DFT results

According to PET-OMat-S (machine-learned potential), Rb2K2AgAuP2 [Pm, No. 6] (2:2 superlattice) has a shear modulus (Hill average) of 7.85 GPa, a Young's modulus (Hill average) of 20.72 GPa, a Poisson's ratio (Hill average) of 0.320, a longitudinal speed of sound in a polycrystal of 2.685 km/s, a transverse speed of sound in a polycrystal of 1.381 km/s and an elastic Debye temperature of 146.5 K.
At the r2SCAN level, BaSrGaNbO6 [F-43m, No. 216] (1:1 superlattice) shows a volume of 12.7 Å³ per atom.
At the WC level, LaPtAuZn2 [P4/nmm] shows a calculated band gap of 0.00 eV.
At the LDA level, Ti4CrMoCo2 [P4/mmm, No. 123] (1:1 superlattice) shows a density of states within about 0.4 eV of the Fermi level of 0.990 states/eV per atom and a largest spin moment on one atom of 0.000 μB.
According to r2SCAN, ZrScCu4Ag6 [Pmm2, No. 25] (1:1 superlattice) has a formation energy of -0.04 eV per atom.
At the PBEsol level, Ta2WFe [P4/mmm, No. 123] shows a volume of 15.3 Å³ per atom.
At the HSE06 level, Ta2MoFe [P4/mmm] shows a net magnetic moment of 0.29 μB per atom.
At the TM level, Rh3Fe [P6_3/mmc, No. 194] shows a density of states within about 0.4 eV of the Fermi level of 1.210 states/eV per atom, a spin polarisation near the Fermi level of 28.28 % and a largest spin moment on one atom of 2.936 μB.
At the AM05 level, Ga2Se2Te [I4_1md, No. 109] shows a hole mass (harmonic mean over directions) of 0.435 m_e.
At the PBEsol level, HfZr2Pt3 [Immm, No. 71] shows a density of states within about 0.4 eV of the Fermi level of 0.657 states/eV per atom.
At the r2SCAN level, InB2 [P6/mmm, No. 191] shows a formation energy of 0.53 eV per atom.
At the MS1 level, TiVB2 [P2_1/c, No. 14] (2:2 superlattice) shows a density of states within about 0.4 eV of the Fermi level of 0.411 states/eV per atom.
At the PET-OMat-S (machine-learned potential) level, ordered HfTa0.5Nb0.5Mn2 [P4/mmm, No. 123] (1:1 superlattice) shows an elastic constant C44 of 49.10 GPa, a Poisson's ratio (Hill average) of 0.328, a longitudinal speed of sound in a polycrystal of 4.778 km/s, a transverse speed of sound in a polycrystal of 2.415 km/s and an elastic Debye temperature of 326.5 K.
At the v2-sregTM level, LaYOs4 [F-43m] (1 + 1 superlattice) shows a density of states within about 0.4 eV of the Fermi level of 1.084 states/eV per atom.
According to MGGAC, ZrTa3AlSn [Amm2, No. 38] (2:2 superlattice) has a density of states within about 0.4 eV of the Fermi level of 0.589 states/eV per atom.
At the MACE-MPA-0 (machine-learned potential) level, Ru6Co4CuNi [P3m1, No. 156] (1:1 superlattice) shows a shear modulus (Hill average) of 115.7 GPa, a Young's modulus (Hill average) of 296.9 GPa, an elastic constant C11 of 425.1 GPa, an elastic constant C12 of 161.2 GPa, an elastic constant C13 of 122.6 GPa and an elastic constant C33 of 394.4 GPa.